PBEsol gives an ordered TiGe₀.₅Si₁.₅(100) slab (C2) (d_slab = 6.3 Å) a work function φ of 4.28 eV.
vdW-DF-C09 predicts that the N_{O} defect (site 3 of 4) in ordered Mg₀.₂₅Zn₀.₇₅O (Pm) (x_N = 6.25%) has a total spin moment per cell of 1 μB and a maximum local spin moment of 0.509 μB.
MACE-MPA-0 (machine-learned potential) predicts that an Y₂SSe₂(112̄0) slab (P6̄m2) (d_slab = 6.6 Å) has a γ_surf of 0.66 J/m^2.
r2SCAN gives the (110) surface of anatase IrO2 (I41/amd) (8.2 Å film) a DOS near E_F (about ±0.2 eV) of 0.582 states/eV per atom.
PBE+D3(BJ) gives YLaGeI₂ (P2/m) a volume of 34.1 Å3/atom.
PBE gives a neutral Ti vacancy in HfTiN2 (P4/mmm) (32-atom cell) a DOS near E_F (about ±0.4 eV) of 0.405 states/eV per atom.
HSE06@PBE predicts that ordered Hf₀.₅Zr₀.₅GeO₄ (P422) has a calculated largest energy gap near the Fermi level of 5.820 eV and a calculated E_LUMO − E_HOMO of 5.820 eV.
PBEsol predicts that the (11-20) surface of GaAlO3 (R-3) (7.3 Å film) has a VBM depth below vacuum of 7.07 eV.
PBEsol gives a (001) film of tantalum (slab thickness of about 13 Å) a work function φ of 3.92 eV.
PBEsol predicts that InCd (P4/nmm) has a DOS near E_F (about ±0.2 eV) of 0.395 states/eV per atom.
PET-OMAD-S (machine-learned potential) gives the V_{Nb}⁰ defect (site 2 of 2) in ordered Ta₀.₄Nb₀.₆N (P6̄m2) (40-atom cell, μ_i = μ_i(pure element)) a formation energy E_f of 2.90 eV.
PBEsol gives a sheet of AlBN₂ a VBM depth below vacuum of 5.32 eV.
PET-OMat-S (machine-learned potential) gives NiRuSi₂ (P2₁) a heat of formation of -0.59 eV/atom.
PW91 predicts that the (11-20) surface of PdAgCuIn (P3m1) (9.1 Å film) has a work function φ of 3.97 eV.
PBE gives an orthorhombic manganese phosphide(001) slab (Pnma) (d_slab = 5.8 Å) a γ_surf of 1.94 J/m^2.
PBEsol gives the Cuᵢ⁰ defect in Cu₂As (P4/nmm) (simulation box of 24 atoms) a DOS near E_F (about ±0.4 eV) of 0.305 states/eV per atom.
HSE06@PBE gives the Nᵢ⁰ defect in beta-silicon nitride (P6₃/m) (simulation box of 28 atoms) (remark: doubtful) a calculated largest energy gap near the Fermi level of 2.211 eV. Experimentally, undoped Si3N4 (amorphous) has a band gap of 5.0 eV (298 K).
PBE+D3(BJ) predicts that the V_{Bi}⁰ defect (site 1 of 3) in tsumoite (bismuth monotelluride) (simulation box of 36 atoms) has a mean radial shift ⟨Δr⟩ of the defect's first neighbours (negative if inward) of -0.036 Å and a largest displacement magnitude among host-lattice atoms of 0.212 Å.
PBE gives a neutral N interstitial in α-Zr (P63/mmc) (36-atom cell) a DOS near E_F (about ±0.4 eV) of 1.060 states/eV per atom.
PET-OMAD-S+D3(BJ) (machine-learned potential) gives BiSbSTe2 (R3m) a wavenumber of the lowest-lying optical phonon at the Brillouin zone centre (negative if imaginary) of 24.10 cm-1.
PBE gives ordered Sn₀.₅Ge₀.₂₅Si₀.₂₅O₂ (Pm) (remark: doubtful) a mean clamped-ion dielectric constant of 4.412.
PBEsol gives AgCuAl (Imm2) a DOS near E_F (about ±0.2 eV) of 0.225 states/eV per atom and a Fermi velocity averaged over the Fermi surface of 10.96 10⁵ m/s.
r2SCAN+rVV10 gives a cobalt distannide(101) slab (I4/mcm) (d_slab = 10.2 Å) a calculated band gap E_g of 0.00 eV.
PET-OMat-S (machine-learned potential) gives Hg2As3I (C2/c) a wavenumber of the lowest-lying optical phonon at the Brillouin zone centre (negative if imaginary) of 25.11 cm-1.
HSE06@PBE gives P substituting for N in Li2CN2 (I4/mmm) (1 in 18) a calculated largest energy gap near the Fermi level of 4.031 eV and a calculated E_LUMO − E_HOMO of 4.031 eV.
PBEsol gives CuPtCo (P3m1) a heat of formation of 0.04 eV/atom.
Stillinger-Weber (force field) predicts that a Cd₆S₃TeSe₂(101̄0) slab (P31m) (d_slab = 19.5 Å) has a γ_surf of 0.80 J/m^2.
PBE gives the As_{O} defect (next to 3 Cd and 1 Zn) in Zn₂CdO₃ (P6₃mc) (1/18 substitution) a total spin moment per cell of 1 μB and a maximum local spin moment of 0.298 μB.
LDA gives the V_{Se}⁰ defect in ordered MoSe₀.₅Te₁.₅ (P3m1) (simulation box of 24 atoms) a total spin moment per cell of 0.000 μB and a maximum local spin moment of 0.000 μB.
PBEsol gives ZrGe₃O₈ (Pmmm) a calculated largest energy gap near the Fermi level of 1.126 eV and a calculated E_LUMO − E_HOMO of 1.126 eV.
PBE predicts that a cobalt(001) slab (Fm3̄m) (d_slab = 5.3 Å) has a γ_surf of 2.58 J/m^2. Experiment gives Co (Fm-3m) a mean surface energy of 1.95 J/m² (solid-vapour, near melting point).
MACE-MPA-0 (machine-learned potential) predicts that W₂NbZr₃N₆ (Cm) has a compression modulus of 270 GPa.